[PBEsol] Pb2ZnSnTe4 (space group P4/mmm), at 0.5 GPa: near-Fermi-level density of states (DOS, window half-width ≈ 0.2 eV) = 0.234 states/eV per atom
[PBEsol] TiRu3 (space group Pm-3m): near-Fermi-level density of states (DOS, window half-width ≈ 0.2 eV) = 1.157 states/eV per atom, mean Fermi velocity ⟨vF⟩ = 4.315 10⁵ m/s, modulus of elasticity (Hill average) = 308.9 GPa, c11 = 380.1 GPa, c12 = 220.7 GPa, c44 = 152.9 GPa